{"compound": "Cr₂Rh", "space_group": "Fd3̄m, #227", "system": "vanadium atom occupying a Cr lattice site, 1 in 16", "method": "HSE", "ΔE_sub [eV]": -1.69}